PH3 adsorbed on Co/Si-terminated CoSi(100) / rev-vdW-DF2 / d_min(P–Co), adsorbate P to surface Co: 2.15 Å / adsorbate P–H bond length: 1.43 Å
PH₃ on an otherwise clean Co(0001) surface, coverage 1.19 per nm², intact / r2SCAN+rVV10 (remark: at best metastable, as a reacted form is lower in r2SCAN+rVV10) / d_min(P_ads-Co_surf): 2.17 Å / d_min(H_ads-Co_surf): 1.60 Å / largest Δr(P–H) upon adsorption: 0.219 Å